{"formula": "MgSe₂Sn", "sg": "C2/m, No. 12", "xc": "MS0", "theoretical band gap [eV]": 0.35}
{"formula": "Ba₂MgO₆Se", "sg": "Fm-3m, No. 225", "xc": "revTPSS", "theoretical band gap [eV]": 0.94}
{"formula": "Cl₂Rb", "sg": "I4/mmm, No. 139", "case": "+1.5% biaxial strain in the (110) plane", "xc": "HISS", "theoretical band gap [eV]": 5.23}
{"formula": "GaTi₂Zn", "sg": "P4/mmm, No. 123", "case": "+2.4% biaxial strain in the (001) plane", "xc": "rSCAN", "theoretical band gap [eV]": 0.00}
{"formula": "Mg3Hg2Se5", "sg": "R3m", "case": "on the lattice of Cd3Hg2Se5", "xc": "r2SCAN", "theoretical band gap [eV]": 0.47}
{"formula": "K₂SeSnTe", "sg": "P2₁/m, No. 11", "case": "+2.25% uniaxial strain along [010], other dimensions held", "xc": "r2SCAN", "theoretical band gap [eV]": 1.04}
{"formula": "MgNiC2O6", "sg": "R-3", "xc": "HSE06", "theoretical band gap [eV]": 5.35}
{"formula": "1T-NbSe2", "sg": "P-3m1", "xc": "vdW-DF-C09", "theoretical band gap [eV]": 0.00, "experiment": "NbSe2 (P63/mmc): band gap = 0 eV (a metal, no gap)"}